First-principles data

According to ωB97M-V without VV10//ωB97X-D3(BJ), gaseous Co(NH2)(cod) (name: amido(1,5-cyclooctadiene)cobalt) (remark: not checked against measurements) has a mean static electronic polarizability volume α′ of 19.4 Å^3.

According to ωB97M-V without VV10//ωB97X-D3(BJ), gaseous RuH(hfac)(CO)2 (name: dicarbonyl(hexafluoroacetylacetonato)hydridoruthenium) (remark: not checked against measurements) has a mean static electronic polarizability volume α′ of 20.9 Å^3.

At the ωB97M-V without VV10//ωB97X-D3(BJ) level, gaseous NbF5(thf) (name: pentafluoro(tetrahydrofuran)niobium) (remark: not checked against measurements) shows a mean static electronic polarizability volume α′ of 13.7 Å^3.